{"formula": "KBiZr2O6", "sg": "R3", "xc": "PBEsol", "calculated lowest direct band-gap energy E_dir [eV]": 3.472}
{"formula": "SnCdZn₂O₄", "sg": "Imm2, no. 44", "xc": "GW (G0W0 from r2SCAN)", "calculated lowest direct band-gap energy E_dir [eV]": 2.101}
{"formula": "InAlS2Se", "sg": "Cmc21", "case": "-1.5% biaxial strain in the (010) plane", "xc": "HSE06+D3", "calculated lowest direct band-gap energy E_dir [eV]": 2.908, "energy relative to the unstrained structure [meV/atom]": 4.440, "average in-plane stress (σxx + σyy)/2 (tensile > 0) [GPa]": -1.985}
{"formula": "Mn₂LaSiN", "sg": "Cmcm, no. 63", "xc": "HSE06", "remark": "doubtful: the k-points may have missed a band edge, or a crossing of bands", "calculated lowest direct band-gap energy E_dir [eV]": 0.172}
{"formula": "C2F6Se", "sg": "P21/m", "xc": "r2SCAN0", "calculated lowest direct band-gap energy E_dir [eV]": 5.387}
{"formula": "PtZrS₄", "sg": "P2/m, no. 10", "case": "+2% biaxial strain in the (100) plane", "xc": "PBE0@PBE", "calculated lowest direct band-gap energy E_dir [eV]": 2.479}
{"formula": "C10H4F2O2S", "sg": "Pnma", "xc": "PBEsol", "calculated lowest direct band-gap energy E_dir [eV]": 3.516}
{"formula": "HAlTeO₅", "sg": "C2/c, no. 15", "xc": "HSE06", "calculated lowest direct band-gap energy E_dir [eV]": 3.770}
{"formula": "C₄H₁₀Se", "sg": "P2₁, no. 4", "case": "at 2 GPa", "xc": "LDA", "calculated lowest direct band-gap energy E_dir [eV]": 3.724}
{"formula": "Al₃In₂AsSb₄", "sg": "Cm, no. 8", "case": "on the lattice of Ga2Al3AsSb4", "xc": "PBEsol+D3(BJ)", "calculated lowest direct band-gap energy E_dir [eV]": 0.834}
{"formula": "Al₃Ga₂BAs₆", "sg": "Cm, no. 8", "case": "+1.2% biaxial strain in the (010) plane", "xc": "M08-SO", "calculated lowest direct band-gap energy E_dir [eV]": 3.366}
{"formula": "C₁₄H₁₀P₂", "sg": "P2₁/c, no. 14", "xc": "mBEEF", "calculated lowest direct band-gap energy E_dir [eV]": 2.463}
{"formula": "ZnWO4", "sg": "P2/c", "case": "-2% biaxial strain in the (010) plane", "xc": "PBEsol", "calculated lowest direct band-gap energy E_dir [eV]": 2.796}
{"formula": "GaBP₂", "sg": "P4̄m2, no. 115", "xc": "M05-2X", "calculated lowest direct band-gap energy E_dir [eV]": 3.665}
{"formula": "GaSCl", "sg": "Amm2, no. 38", "xc": "HSE12", "calculated lowest direct band-gap energy E_dir [eV]": 4.631}
{"formula": "Tl2SCl4Br2", "sg": "I4/mmm", "xc": "r2SCAN", "calculated lowest direct band-gap energy E_dir [eV]": 2.154}
{"formula": "WMo₃O₁₂", "sg": "Cm, no. 8", "xc": "HSEsol", "calculated lowest direct band-gap energy E_dir [eV]": 2.918}
{"formula": "C₂H₈CdI₂N₄O₂", "sg": "P2₁/c, no. 14", "xc": "DD-RSH-CAM", "calculated lowest direct band-gap energy E_dir [eV]": 5.559}
{"formula": "ZnHg₂CdTe₄", "sg": "R3m, no. 160", "xc": "HSE06", "calculated lowest direct band-gap energy E_dir [eV]": 0.684}
{"formula": "CBrN", "sg": "I4mm, no. 107", "case": "at 2 GPa", "xc": "DD-PBE0", "calculated lowest direct band-gap energy E_dir [eV]": 7.593, "optical transition energy (median) [eV]": 11.93}
{"formula": "AlGa₂PAs₂", "sg": "P3m1, no. 156", "xc": "HSE06", "calculated lowest direct band-gap energy E_dir [eV]": 1.953}
{"formula": "Ge2Bi2Te5", "sg": "Cm", "case": "+0.8% biaxial strain in the (100) plane", "xc": "evGW0@PBEsol", "calculated lowest direct band-gap energy E_dir [eV]": 0.605}
{"formula": "Ca₃Ga₃Si₂TaO₁₄", "sg": "P321, no. 150", "xc": "SCAN+rVV10", "calculated lowest direct band-gap energy E_dir [eV]": 4.726}
{"formula": "Sc₄Se₃Te₃", "sg": "R3̄m, no. 166", "case": "+0.75% biaxial strain in the (0001) plane", "xc": "HSE06+D3", "calculated lowest direct band-gap energy E_dir [eV]": 2.006, "energy relative to the unstrained structure [meV/atom]": 0.901, "average in-plane stress (σxx + σyy)/2 (tensile > 0) [GPa]": 0.753}